Formula, Space group, System, Theory, Remark, Result
gaseous IrH(SiH3)(hfac)(CO), -, hfac: hexafluoroacetylacetonate, ωB97X-D3(BJ), -, dipole moment 0.36 D
"In-doped wurtzite AlN (8.33% of cations replaced), dopants in full columns along [0001]", -, "stress-free, Al44In4N48 cell", r2SCAN+rVV10, -, "static dielectric constant in the c-plane, strain-clamped 8.08; ε_33^S (static) 9.48"
gas-phase dissociative ionization e⁻ + Fe(CO)4(SMe2) → Fe(CO)4⁺ + Me2S + 2 e⁻, -, -, r2SCAN-D4//ωB97X-D3(BJ), not checked against measurements; the double hybrid and the other functionals disagree; a ground state's spin is unsure, 0 K thermochemical limit for the reaction 9.17 eV
alpha-Al₂O₃, R-3c, "Fe_Al defect, charge 0, spin 5/2, about C3 symmetry, nucleus: Al with 6 O at 1.85 to 1.98 Å, 3.47 Å from the atom with the most spin, mean of 3 alike", HSE06 hybrid DFT, -, spin density integrated over the atom's Voronoi cell 0.003 electrons; l = 0 projected spin population in the atom's PAW sphere 0.001 electrons; spin-up minus spin-down p occupation in the atom's PAW sphere 0.001 electrons; d-orbital spin population in the atom's PAW sphere 0.001 electrons
Ni₂CaSi₂, I4/mmm, r2SCAN structure, LAK, -, Sharvin conductance per unit area through the (001) plane 0.634 ×10¹⁵ S/m²; Sharvin conductance per unit area through the (100) plane 0.831 ×10¹⁵ S/m²; Sharvin conductance per unit area through the (110) plane 0.795 ×10¹⁵ S/m²; Sharvin conductance per unit area through the (101) plane 0.827 ×10¹⁵ S/m²; Sharvin conductance per unit area through the (111) plane 0.806 ×10¹⁵ S/m²
reaction Ti(CH2)* → Ti* + CH2* on Si-terminated C49-TiSi2(021) (axes a < c < b), -, -, rev-vdW-DF2, the saddle has no imaginary mode on a rigid slab; an earlier saddle may be higher, "stretched Ti-C bond length in the TS geometry (bond breaking) 2.96 angstrom; Q_ads^TS (Bader, net) -0.08 e; ZPE correction to E_a,fwd 0.01 eV"
"NF₃/m-HfO₂(-111), hydroxylated (terminal OH: 2.3 nm⁻², bridging OH: 2.3 nm⁻², H₂O: 2.3 nm⁻²)", -, "coverage 0.76 per nm², intact", r2SCAN+rVV10, "at best metastable, as a reacted form is lower in r2SCAN+rVV10", "deformation energy of the surface 0.02 eV; distortion energy of the adsorbate, E_dist,ads 0.01 eV; interaction energy of the strained adsorbate and surface in the distortion/interaction analysis -0.51 eV; adsorption energy contribution from nonlocal vdW correlation -0.24 eV; zero-point energy change upon adsorption (ΔZPE) 0.04 eV; ω_max of the adsorbate (harmonic) 1061 cm⁻¹"
HCN adsorbed on Co/Si-terminated CoSi2(110), -, -, detailed balance with unit sticking on RPBE//rev-vdW-DF2, the same calculation in rev-vdW-DF2 missed its lab check on binding energies, log10 k_des(200 °C) in s⁻¹ 9.4; log10 k_des(300 °C) in s⁻¹ 10.7; log10 k_des(400 °C) in s⁻¹ 11.7
otherwise hydrogen-terminated 4H-SiC(000-1) surface, -, "reaction H(g) + CH3* → CH4(g) (abstraction by a radical) at a surface C atom, a neighbouring C bears H, 0.98 nm² cell", RPBE//r2SCAN+rVV10, r2SCAN+rVV10 missed its lab check on barriers, "barrier height ΔE‡ referenced to the adsorbed reactant state 0.96 eV; transition-state energy relative to the separated reactants 0.99 eV; reverse activation barrier E_a,r with respect to the adsorbed products 2.36 eV; overall barrier E_b (biggest climb from any state to a downstream state, up to and including desorption) 0.99 eV"
SiCl₄ adsorption on clean Ia-3 In₂O₃(111), -, "coverage 0.56 per nm², intact", RPA@PBEsol//r2SCAN+rVV10, "not checked against measurements; at best metastable, as a reacted form is lower in r2SCAN+rVV10", adsorption energy (negative if bound) -0.52 eV
amorphous InGaZnO_x (In/Ga/Zn molar ratio 5/1/6), -, "O atom (bonded to 1 In and 3 Zn; 3.04 Å from the defect) at an O vacancy holding two H (charge +2; as one H on metal and a hydroxyl; the missing O was bonded to 1 In, 1 Ga and 1 Zn; nearest metals Zn at 1.7 Å, Ga at 2.0 Å, In at 2.8 Å, Zn at 3.3 Å and Zn at 3.3 Å)", LAK on r2SCAN geometries, such values missed their lab check; a learned potential made the glass, ¹⁷O QCC (C_Q) 1.19 MHz
a-InGaZnO₄ with an OH site density of 6.9 sites/nm², -, "reaction OH* + BuSH → SBu* + H2O (BuSH = butanethiol), 1.16 nm² cell", r2SCAN+rVV10, one patch of a glass that a learned potential made; the slab has a lower form, d_TS(H–O) of the bond formed in the reaction 1.18 angstrom; d_TS(Ga–S) of the bond formed in the reaction 2.49 angstrom; S–H separation at the saddle point for the bond that breaks 1.70 angstrom; Ga–O separation at the saddle point for the bond that breaks 1.87 angstrom; minimum possible magnitude of the transition state's imaginary frequency 466 cm⁻¹; ΔZPE‡ relative to the separated reactants -0.03 eV
the reaction CH3CH2OH* → CH2CH2OH* + H* on Ru(0001), -, -, optB88-vdW//rev-vdW-DF2, the same calculation in rev-vdW-DF2 missed its lab check, "intrinsic activation energy of the surface step, from the adsorbed reactant 0.70 eV; transition-state energy referenced to the vapor-phase reactant -0.17 eV"
amorphous InGaZnO_x (In/Ga/Zn molar ratio 1/3/6), -, "Ga atom (bonded to 4 O at 1.81 to 1.93 Å), defect-free, quenched sample 3", r2SCAN meta-GGA, such values missed their lab check; a learned potential made the glass, ⁷¹Ga quadrupolar coupling constant C_Q 23.1 MHz; η_Q 0.63
Pd₂Si, P-62m, "oxygen atoms inserted at random interstitial positions, 3.2 per 100 lattice sites", r2SCAN on PBEsol geometries, "many defects may have changed form on relaxing; a cell changed shape, which a film might not allow", "g(E_F), electronic density of states per atom at the Fermi level 0.23 states/(eV atom)"
pristine RuAl (110) facet, -, "O atom (bonded to C, and to Ru of the surface; one of 3 alike) of intact adsorbed tricarbonyl(2,3-dimethylbutadiene)ruthenium, coverage 1.00 per nm²", RPBE ΔSCF on r2SCAN+rVV10 geometries, "its lab check passed, but had no case like this; at best metastable, as a reacted form is lower", BE(O 1s) relative to the Fermi edge with single-line experimental calibration 530.94 eV
a-SiO₂ with an OH site density of 4.1 sites/nm², -, "reaction Ru(chd)(CO)3 → Ru(chd)(CO)2* + CO (Ru(chd)(CO)3 = tricarbonyl(1,3-cyclohexadiene)ruthenium) at a full inhibitor layer of trimethoxy(propyl)silane (bound by Si(nPr)(OMe)3 + H* → SiC5H13O2* + CH4O; 2.8 per nm²), 1.45 nm² cell, gas at 10 Pa", transition-state theory on optB88-vdW//r2SCAN+rVV10, "not checked against measurements; from a constrained structure, not a true saddle; one patch of a glass that a learned potential made; the slab has a lower form; with estimated vibrations", "log k (base 10, k in s⁻¹) for the surface reaction from the adsorbed state at 250 °C -26.4"
amorphous InGaZnO_x (In/Ga/Zn molar ratio 2/1/2), -, "O atom (bonded to 2 In and 2 Zn; 3.92 Å from the defect) at an O vacancy holding one H (charge -1; as H on metal; the missing O was bonded to 2 Ga and 1 Zn; nearest metals Zn at 1.7 Å, Ga at 1.8 Å, Ga at 2.6 Å, Zn at 2.9 Å and In at 3.2 Å)", r2SCAN meta-GGA, "not checked against measurements; a learned potential made the glass; it may ionize in a larger cell; metals trap two of the electrons, and in HSE06 such forms are almost never as stable as charge +1; includes a lasting rearrangement of the glass; without the cell's charged background, about 0.2 eV higher per unit of positive charge; with the core hole its sign may differ", initial-state contribution to the O 1s binding energy shift from the average over O atoms in the defect-free film -0.56 eV; initial-state O 1s core-level binding energy shift relative to the same atom in the defect-free structure -0.20 eV
cleavage of the Ta–O bond by H₂SO₄ in water for the TaO(OH)₂-OTaO(OH)₂ cluster model of Ta₂O₅, -, "3 further explicit waters, etchant at 1 mol/L, its parts already together, a path on which the metal first binds the new group", r2SCAN-D4/SMD//B3LYP-D4, "this method missed its lab check; the change with temperature is unreliable; the metal has fewer neighbors than in many solids, so may react far more easily than its film; the metal may hold too few waters; ωB97M-V's barriers on metals are below measured ones; forms with a further bridge, which can be much lower, were left out", "log₁₀(k_TST/s⁻¹) per bond (80 °C, [preassociated etchant] = 1 M) 4.6; log₁₀(k_TST/s⁻¹) per bond (160 °C, [preassociated etchant] = 1 M) 6.1"
"Mo (110), bare", -, "reaction tBuCOOH → C5H9O* + O* + H* (in which further bonds part too; tBuCOOH = pivalic acid), 1.12 nm² cell, gas at 10 Pa", transition-state theory on rev-vdW-DF2//r2SCAN+rVV10, this method missed its lab check on sticking probabilities; other bonds change too, "log10 k_r (reverse reaction, k_r in s⁻¹) at 250 °C -14.3"
an O vacancy in amorphous In-Zn oxide (In:Zn = 1:3), -, "153-atom sample no. 4, Fermi level at the conduction band minimum, against ½O2", HSE06 (relaxed in HSE06), a learned potential made the glass; not checked against measurements, "E_f + E_m (lowest formation energy, long-range migration barrier), q = +2 3.28 eV"
"NH₂/OH/NH-terminated amorphous Si₂N₂O (1.7, 3.4 and 3.4 groups/nm², respectively)", -, "reaction N-H* + GeCl4 → N-GeCl3* + HCl, 1.18 nm² cell, gas at 10 Pa", transition-state theory on rev-vdW-DF2//r2SCAN+rVV10, this method missed its lab check on sticking probabilities; includes a surface proton's move; its edge-sharing tetrahedra may be unusually reactive; one patch of a glass that a learned potential made; the slab has a lower form, "Arrhenius activation energy for reaction from the adsorbed state (250 °C) 0.64 eV; log k (base 10, k in s⁻¹) for the surface reaction from the adsorbed state at 250 °C 6.5"
gas-phase reaction Hf(NMe2)3(NEt2) → Hf(NHEt)(NMe2)3 + C2H4, -, -, r2SCAN-D4//PBE0-D3(BJ), not checked against measurements, enthalpy of reaction at 298 K 84.7 kJ/mol
hydrogen interstitial (H_i) in a-In-Ga-Zn-O with In:Ga:Zn = 1:3:2, -, "168-atom sample no. 5, Fermi level at the conduction band minimum, against ½H2", r2SCAN meta-GGA, a learned potential made the glass; not checked against measurements, "defect formation energy at the lowest-energy site, q = +1 -1.09 eV; lowest formation energy over sites at charge -1, considering only hydride configurations at -1 0.79 eV"
amorphous In-Zn oxide (In:Zn = 2:1), -, "O atom (bonded to 4 In at 2.10 to 2.27 Å), defect-free, quenched sample 1", LAK on r2SCAN geometries, such values missed their lab check; a learned potential made the glass, ¹⁷O QCC (C_Q) -1.70 MHz
"Ti-doped m-ZrO₂ (P21/c), 6.25 cat% Ti", -, "clamped to the polar phase's (111) plane at +2% biaxial strain, in its own lowest orientation, one quasi-random Zr30Ti2O64 cell", r2SCAN+rVV10, -, mean atomic charge of Ti from Bader analysis 2.35 e; mean atomic charge of Zr from Bader analysis 2.68 e; mean atomic charge of O from Bader analysis -1.33 e
"vacancy-compensated Ti-doped Zn₀.₆₇Mg₀.₃₃O in the layered hexagonal phase, kept flat, with 2.08% Ti and 2.08% vacancies per cation site", -, "stress-free, one quasi-random Zn30Mg16TiO48 cell", DFT-LDA, not checked against measurements, relative energy with respect to the wurtzite phase 22.8 meV per formula unit
CdS, P6₃mc, "Co_Cd at the (0001) I2 stacking fault, charge 0", r2SCAN meta-GGA, -, "Bader charge of Co at the site nearest the fault plane 0.98 e; d_NN(Co), site closest to fault plane 2.332 angstrom; Bader charge on Co in the bulk-like region far from the fault 0.99 e; d_NN(Co) far from the fault 2.334 angstrom; ΔV_rel at a site remote from the fault plane -15.5 Å³"
non-crystalline In-Zn oxide of metal composition In:Zn = 1:5, -, "In atom (bonded to 5 O; 2.33 Å from the defect) at an O vacancy (charge 0; the missing O was bonded to 3 In; nearest metals In at 1.8 Å, In at 1.9 Å, In at 2.3 Å, Zn at 3.1 Å and Zn at 3.2 Å)", HSE06 on r2SCAN geometries, "such values missed their lab check, which had only other elements; a learned potential made the glass; the sign means little, as η is near 1", C_Q (e²qQ/h) of ¹¹⁵In -308 MHz
reaction SiCl₂BrI(g) + e⁻ → SiCl₂I⁻(g) + Br(g), -, -, r2SCAN-D4//ωB97X-D3(BJ), not checked against measurements, 0 K thermochemical limit for the reaction 0.84 eV
Si₃₆N₂₂C₂₈H₅₄ model of a-SiCN:H at 39 at% H, -, "reaction Si-CH3 + H2O → Si-OH + CH4 of one molecule with one Si-CH3 bond, at one 1.87 Å bond picked as typical, with the attacked Si bonded to 1 H and 3 C, and the leaving C to 3 H and 1 Si at angles of 105°, 113° and 114° to the bond, with the molecule beside it, before it reacts", r2SCAN+rVV10, the glass is a bond-switching model, net atomic charge on the attacked Si (Bader) 2.74 e; QTAIM charge of the leaving C atom -0.72 e; partial charge (Bader) on the molecule's O -1.26 e; Bader charge on the transferred H atom 0.61 e
gas-phase dissociation SnCl3(NEt2) → SnCl2(NEt2) + Cl, -, -, r2SCAN-D4//ωB97X-D3(BJ), not checked against measurements, bond dissociation energy D_0 3.14 eV